Computed values

HISS gives a (10$\bar{1}$0) slab of Na$_3$Ba$_3$As$_2$Bi (around 7 Å in thickness, indices relative to the ordered structure's axes, outermost Ba exchanged for Ca) an ionization energy of 3.25 eV.
WC gives the InAl$_4$PSb$_4$ (100) surface (I$\bar{4}$, tetragonal) (14.4 Å thick layer) an ionization energy of 4.84 eV.
DFT-PBEsol gives the (110) surface of Ba2SrSeO6 (Fm-3m) (8.8 Å film) an ionization energy of 4.86 eV.
HLE17 predicts that the (110) surface of AgAt (F-43m) (14.1 Å film) (remark: doubtful: the cells may differ in a second way, such as a distortion that only some of them made, so their differences needn't come from the stated change) has an ionization energy of 7.22 eV.
PBEsol+D3(BJ) gives the (10-10) surface of LiSbF6 (R-3) (4.5 Å film) an ionization energy of 7.52 eV.
TPSS gives the (010) surface of Mg2ZnTe3 (Cc) (20.1 Å film) an ionization energy of 5.70 eV.
HISS gives the (010) surface of MgHg2Te3 (Cc) (6.9 Å film) an ionization energy of 5.71 eV.
rev-vdW-DF2 predicts that the Na$_2$CN$_2$ (100) surface (C2/m, monoclinic) (7.1 Å thick layer) has an ionization energy of 3.99 eV.
r2SCAN+D3(BJ) predicts that a two-dimensional (2D) nanosheet of HBiSe$_2$O$_6$ (Cmc2$_1$, orthorhombic) (3L) (remark: doubtful: the cell may not be fully relaxed) has an ionization energy of 5.54 eV.
r2SCAN+SOC predicts that the hexagonal K$_3$Bi (0001) surface (P6$_3$/mmc, hexagonal) (21.7 Å thick layer) has an ionization energy of 2.15 eV.
DFT-PBEsol gives the CsPbTlCl$_6$ (11$\bar{2}$0) surface (P312, trigonal) (14.4 Å thick layer) an ionization energy of 6.82 eV.
EV93 predicts that the HgZn$_2$S$_3$ (100) surface (Imm2, orthorhombic) (3.9 Å thick layer) has an ionization energy of 5.56 eV.